First-principles data

Q: What does r2SCAN+rVV10 give for P4/mmm FePt(001)/Fm-3m NaBr(100)?
A: The minimum atom–atom distance between film and substrate is 2.85 Å and the interface dipole Δ is 1.08 eV.

Task: estimate the r2SCAN+rVV10 result for Fm-3m Co(111)/Fm-3m MgO(100).
Answer: minimum atom–atom distance between film and substrate 2.35 Å and interface dipole Δ 1.89 eV

Task: estimate the r2SCAN+rVV10 result for P63/m Nb3Se4(10-10)/P42/mnm SnO2(110).
Answer: minimum atom–atom distance between film and substrate 2.20 Å and interface dipole Δ -2.49 eV

Task: estimate the r2SCAN+rVV10 result for Pnnm PtGe2(110)/F-43m TiPtGe(110).
Answer: minimum atom–atom distance between film and substrate 2.43 Å and interface dipole Δ 0.268 eV

Q: What does r2SCAN+rVV10 give for F-43m GaN(110) on P6222 CrSi2(10-10)?
A: The minimum atom–atom distance between film and substrate is 1.81 Å.

Q: What does r2SCAN+rVV10 give for P63/mmc CuAlO2(10-10)/F-43m InP(100)?
A: The minimum atom–atom distance between film and substrate is 1.67 Å.

Task: estimate the r2SCAN+rVV10 result for Fm-3m Ag(110) on F-43m ZnSe(110).
Answer: minimum atom–atom distance between film and substrate 2.60 Å and interface dipole Δ -0.618 eV

Task: estimate the r2SCAN+rVV10 result for Cmcm ScGe(111)/P63/mmc BN(0001).
Answer: minimum atom–atom distance between film and substrate 3.57 Å and interface dipole Δ 0.394 eV

Q: What does r2SCAN+rVV10 give for Im-3m Ta(110)/P63mc AlN(11-20), coincidence cell 2?
A: The minimum atom–atom distance between film and substrate is 2.18 Å and the interface dipole Δ is 1.44 eV.

Q: What does r2SCAN+rVV10 give for Pmmn Ag3Sn(100)/Fm-3m MgS(100)?
A: The minimum atom–atom distance between film and substrate is 2.88 Å and the interface dipole Δ is 0.675 eV.

Q: What does r2SCAN+rVV10 give for I4/mmm In(101) on P63/mmc AgAlO2(10-10)?
A: The minimum atom–atom distance between film and substrate is 2.15 Å and the interface dipole Δ is -0.349 eV.

Q: What does r2SCAN+rVV10 give for P-3m1 Ta2C(10-10)/Fm-3m CdO(100)?
A: The minimum atom–atom distance between film and substrate is 2.00 Å and the interface dipole Δ is 0.251 eV.